{"compound": "Ag2Bi2SO3", "space_group": "Imm2", "method": "PBE+D3(BJ)", "ΔE_f [eV atom⁻¹]": -0.6}
{"compound": "cubic ScPb2TaO6", "space_group": "Fm-3m, No. 225", "method": "DFT (PBEsol)", "m_e* [mₑ]": 0.27}
{"compound": "Cr3Mn3Pt2", "space_group": "P-6m2, No. 187", "method": "WC", "density of electronic states g(E) within roughly 0.2 eV on either side of the Fermi level [states/eV per atom]": 1.014}
{"compound": "Cu2S", "space_group": "Pn-3m, No. 224", "method": "DFT (r2SCAN)", "calculated lowest direct bandgap [eV]": 1.690, "measured": "Cu2S (γ (chalcocite), P21/c): smallest direct gap = 1.7 eV (film, 300 K, transmission and reflection)"}
{"compound": "MnFe", "space_group": "P4/mmm, No. 123", "method": "DFT (PBE)", "remark": "doubtful; without LO-TO splitting", "highest-frequency Γ mode without LO–TO splitting [1/cm]": 169}
{"compound": "Fe3Co2Ni", "space_group": "Cmmm, No. 65", "system": "+3% [100] uniaxial strain, lateral dimensions fixed", "method": "DFT (PBEsol)", "remark": "doubtful", "energy difference ΔE with respect to the unstrained lattice [meV per atom]": 8.888}
{"compound": "AlSiGeNbO8", "space_group": "I-4m2, No. 119", "method": "DFT-LDA", "m_e* [mₑ]": 1.54}
{"compound": "NbMo", "space_group": "Cmmm", "system": "+3% biaxial strain in the (100) plane, other dimensions held", "method": "SCAN", "calculated band-gap energy [eV]": 0.0}
{"compound": "In7P6As", "space_group": "R3m, No. 160", "method": "PET-MAD-S 1.6 (machine-learned potential)", "ΔE_f [eV atom⁻¹]": -0.4}
{"compound": "ordered PtSi0.75Ge0.25", "space_group": "Pm, No. 6", "method": "PET-OMAD-S (machine-learned potential)", "remark": "without LO-TO splitting", "highest-frequency Γ mode without LO–TO splitting [1/cm]": 401}
{"compound": "Zn2PbAs", "space_group": "Pm, No. 6", "method": "MACE-MPA-0 (machine-learned potential)", "remark": "doubtful; without LO-TO splitting", "highest-frequency Γ mode without LO–TO splitting [1/cm]": 121}
{"compound": "La3YO6", "space_group": "Cm", "system": "-2% biaxial strain in the (001) plane", "method": "DFT (PBEsol)", "largest Y–ligand distance in the first coordination shell [angstrom]": 2.665, "strain perpendicular to the (001) plane [%]": 1.105}
{"compound": "ordered In0.75Ga0.25P0.75Sb0.25", "space_group": "Pm, No. 6", "system": "uniaxial [010] strain of -1%", "method": "DFT (PBEsol)", "mean atomic volume [Å3/atom]": 26}
{"compound": "NaLiHfMoO6", "space_group": "R3", "method": "DFT (PBEsol)", "ΔE_f [eV atom⁻¹]": -2.5}
{"compound": "ordered In0.75Al0.25As", "space_group": "P3m1, No. 156", "system": "with the lattice vectors of In3AlSb4", "method": "RPBE", "calculated band-gap energy [eV]": 0.0}
{"compound": "NiCu", "space_group": "P-6m2", "method": "DFT (PBE)", "magnetic moment [Bohr magnetons per atom]": 0.1}